* CuZnBeAlTe4 (I-4): DFT (r2SCAN) formation energy per atom -0.46 eV atom⁻¹
* Ba4 Na2 O10 (C2/m): DFT (r2SCAN) shear modulus μ 35 GPa, modulus of elasticity 90 GPa
* Be1 Si3 Ta3 V2 (P6₃/mcm), single copper impurity atom: DFT (LDA) Cu solution energy E_sol 1.17 eV, E_sol(Cu) at the solubility limit 1.28 eV, V(cell with one Cu solute) − V(pristine cell) -0.2 Å^3, solution enthalpy difference (at saturation minus from the element) 0.11 eV
* NiCuSb2 (Pmma), (012) surface, no spin: DFT (r2SCAN) E_surf 0.67 J/m2
* Al1 O8 Tl1 W2 (P3̄m1): r2SCAN+rVV10 bulk modulus B_0 51 GPa
* Ni1 Se1 Te1 (P3m1): r2SCAN+rVV10 bulk modulus B_0 61 GPa
* Ba1 Cu1 S3 Sc1 (Cmcm): DFT (r2SCAN) V/N 21.4 Å3/atom
* Ag2 Ni1 Pt2 (I4/mmm): DFT (r2SCAN) bulk modulus B_0 169 GPa
* Ba2 Pd1 Si1 (R3m): DFT (r2SCAN) shear modulus μ 6 GPa, modulus of elasticity 16 GPa
* Y2WN4 (Pnma): hybrid DFT (HSE06) formation energy per atom -1.34 eV atom⁻¹
* Cd2 O6 Sc1 Ta1 (P2₁/c): DFT (r2SCAN) bulk modulus B_0 187 GPa
* Ba1 Cr1 O3 (Pnma): DFT (r2SCAN) formation energy per atom -2.64 eV atom⁻¹
* Ga2 Mn2 Se5 (P3̄m1): r2SCAN+rVV10 shear modulus μ 22 GPa, modulus of elasticity 56 GPa
* thorium diarsenide (ThAs₂) (Pnma), (210)-oriented surface: RPBE DFT (RPBE) adsorption energy for N* 0.31 eV
* Al5 Ti3(001) (C2/m): DFT (r2SCAN) work function φ 4.49 eV
* Ga1 Mg1 Pd2 (I4/mmm): DFT (r2SCAN) shear modulus μ 34 GPa, modulus of elasticity 94 GPa